First-principles data

We ran r2SCAN+rVV10 on the reaction Pt(MeCp)Me3 → Pt(MeCp)Me2* + Me* (dissociative adsorption) on Rh(111) clean surface (A = 0.99 nm² per surface cell) (remark: r2SCAN+rVV10's magnetism here may be an artefact) and found that its zero-point energy correction to the activation energy from the adsorbed state is -0.10 eV, its ZPE correction to the apparent activation barrier, measured from the separated reactants is -0.13 eV, its change in zero-point energy on adsorption, before reaction is -0.03 eV and its change in the product's energy relative to the separated reactants on including ZPE is -0.12 eV.

When an O atom (bonded to 3 Ga; 3.36 Å from the defect) at an O vacancy (charge 0; the missing O was bonded to 3 Ga; nearest metals Ga at 1.5 Å, Ga at 1.6 Å, Ga at 2.3 Å, In at 3.5 Å and Ga at 3.7 Å) in amorphous In-Ga oxide (In:Ga = 1:5) is calculated with r2SCAN (remark: such values missed their lab check; a learned potential made the glass), the oxygen-17 quadrupolar coupling C_Q is 6.05 MHz and the EFG asymmetry parameter η is 0.12.

When aluminum vacancy (V_Al) in the vicinity of the Al2O3/Al0.25Ga0.75N(0001) interface (in Al0.25Ga0.75N, 4.1 Å from interface 2 (Al0.25Ga0.75N (000-1), N face, against Al2O3), 4 N neighbours) is calculated with HSE06 (remark: one site in one model; the defect moves or rebonds away from this site), the total spin magnetisation in charge state +4 is 1 μB, the minimum N–N distance across the vacancy (q = +4) is 1.27 Å and the max. Hirshfeld spin per atom (N, q = +4) is 0.77 μB.

We ran rev-vdW-DF2 on the reaction cyclo[CH2CH2CHCHCH]* → CpH* + H* on Mo/Si-terminated tetragonal MoSi2(110) and found that its length of the breaking C-H bond in the transition state is 1.67 Å, its magnitude of the TS imaginary frequency with the slab atoms held fixed is 703 1/cm, its net Bader charge of the adsorbate at the transition state is -1.57 e and its zero-point energy correction to the forward activation energy is -0.09 eV.

We ran r2SCAN with a full core hole on an O atom (neighbours Zn at 1.91 Å (which has 4 O), Zn at 1.95 Å (5 O), In at 2.05 Å (5 O)) in amorphous 2:2:1 indium-gallium-zinc oxide (quenched structure 5 without defects, reorganized into a lower-energy form, spectrum broadened by 1 eV, energy scale aligned using the measured ZnO peak) (remark: such values missed their lab check; a learned potential made the glass) and found that its leading-edge position of the O K-edge XAS at σ_abs = 0.25 Mb is 530.89 eV, its O K-edge absorption centroid position in the 528–548 eV window is 538.43 eV, its energy position of peak 1 of 4 in the O K-edge X-ray absorption near-edge structure is 532.0 eV, its O K-edge NEXAFS peak energy (2nd peak out of 4) is 534.6 eV, its position of the 3rd of 4 oxygen K-edge X-ray absorption peaks is 536.5 eV and its energy position of peak 4 of 4 in the O K-edge X-ray absorption near-edge structure is 541.4 eV.

We ran optB88-vdW on rev-vdW-DF2 geometries on an ordered monolayer of the thiol C12H23F3S (R-SH → RS* + ½ H2, R = 12,12,12-trifluorododecyl) on bare Ni(111) surface (remark: not checked against measurements; a small difference, which magnifies errors) and found that its differential reaction energy per molecule from 3.21 to 3.85 molecules/nm² (negative = favorable) is -2.7 eV and its differential reaction energy per molecule from 3.85 to 4.81 molecules/nm² (negative = favorable) is -3.1 eV.

When a NiCl adsorbate on Si-terminated NiSi2(111) bearing 8.7 Cl atoms nm⁻² (in-plane cell area 1.15 nm²) is calculated with optB88-vdW//rev-vdW-DF2 (remark: the same calculation in rev-vdW-DF2 missed its lab check on clean surfaces; the surface itself rearranges; the layer rearranges into a higher form than its reference, and a lower one may exist), the formation energy with Ni(s), HCl(g) and H2(g) as reference states is 0.06 eV and the ΔΔE_ads vs. clean surface (positive = weaker binding) is 1.42 eV.

We ran RPBE//rev-vdW-DF2 on the reaction Al(Me-amd)(C2H5)* → Al(Me-amd)* + C2H5* on Al/Cu-terminated η2-CuAl(001) (axes b < c < a) (Me-amd: N,N'-dimethylacetamidinate) (remark: this method puts whole depositions too far uphill) and found that its ΔE of reaction with adsorbates at infinite separation is 0.81 eV.